First-principles data

compound & symmetry & case & functional & result & experimental value \\
\hline
TlInSe2 & R-3m, rhombohedral & - & HSE06 hybrid DFT & computed band gap 0.5 eV & TlInSe2 (I4/mcm): band gap = 1.1 eV \\
TlScTi7O16 & P1 & - & r2SCANh & density 3.62 g/cm³ & - \\
Ba2SrMoO6 & P21/c & - & a learned potential, at 300 K with vibrations, on a structure that the potential relaxed and DFT didn't & volume at 300 K with vibrations by a learned potential 15.63 Å³ per atom & - \\
InGaF6 & R-3 & gap: HSE06 & the Bethe-Salpeter equation (on r2SCAN's bands) & binding energy of the lowest singlet exciton by the Bethe-Salpeter equation 1.295 eV; height of the first bright exciton above the lowest singlet 155 meV; separation of the lowest singlet from the first that isn't dark 155 meV; total oscillator strength of the first bright exciton 1.41 per nm³; best-polarised oscillator strength of the first bright exciton 2.1 per nm³; height of the lowest singlet exciton above the lowest triplet 270.3 meV & - \\